## amorphous HfF4, ligand transfer F* + Al(C2H5)3 → C2H5* + AlF(C2H5)2, which hands C2H5 to a top Hf atom (originally bonded to 6 F), 1.39 nm² cell
ωB97M-V//r²SCAN+rVV10 results
remark: not checked against measurements; one site of one small amorphous model
energy of the most strongly bound state found relative to the separated reactants: -1.97 eV
reaction energy from the strongest-bound state located to the separated products: 2.10 eV

## GaF3(01-12) with a single GaF3 unit added, ligand transfer F* + Hhfac → hfac* + HF, which hands hfac to the added Ga atom (originally bonded to 6 F), 2.01 nm² cell
r²SCAN+rVV10 results
remark: not checked against measurements
energy of the most strongly bound state found relative to the separated reactants: -1.87 eV